DFT results

r2SCAN gives Hf2Te (I4/mmm) a resistivity times mean free path, ρλ (in the basal plane) of 12.97 10⁻¹⁶ Ω m² and a resistivity times mean free path, ρλ (along c) of 11.35 10⁻¹⁶ Ω m². r2SCAN predicts that ruthenium monoboride (RuB) (P63/mmc, hexagonal) has a resistivity times mean free path, ρλ (in the basal plane) of 8.072 10⁻¹⁶ Ω m², a resistivity times mean free path, ρλ (along c) of 45.65 10⁻¹⁶ Ω m² and an energy relative to the P-6m2 structure of 68.70 meV/atom. r2SCAN gives SrPtCu (P-6m2, hexagonal) (at the lattice parameters of SrPtZn) a resistivity times mean free path, ρλ (in the basal plane) of 13.60 10⁻¹⁶ Ω m² and a resistivity times mean free path, ρλ (along c) of 42.28 10⁻¹⁶ Ω m². PBEsol predicts that BaAgSi (P63/mmc, hexagonal) has a resistivity times mean free path, ρλ (in the basal plane) of 10.91 10⁻¹⁶ Ω m², a resistivity times mean free path, ρλ (along c) of 41.78 10⁻¹⁶ Ω m², a Poisson's ratio (Hill average) of 0.321, a longitudinal speed of sound in a polycrystal of 3.774 km/s, a transverse speed of sound in a polycrystal of 1.938 km/s and an elastic Debye temperature of 215.7 K.